DFT results

Task: estimate the mBEEF result for CrB-type YCo (Cmcm).
Answer: density of states N(E) averaged over approximately EF ± 0.2 eV 0.926 states/eV per atom and average band velocity magnitude at EF 1.943 10⁵ m/s

Q: What does r²SCAN+D3(BJ)-ATM give for RbSc₂Cl₇ (Cmmm) (remark: doubtful)?
A: The harmonic average of the effective mass of holes over crystal directions is 2.105 m_e.

Task: estimate the PBEsol result for Mg₄Bi₂O (I4/mmm) (remark: without LO-TO splitting).
Answer: ω_max(Γ) 340 1/cm

Task: estimate the LDA result for V₄SiS₈ (F4̄3m) (keeping the V₄SiSe₈ lattice).
Answer: net spin moment 0.1 μB/atom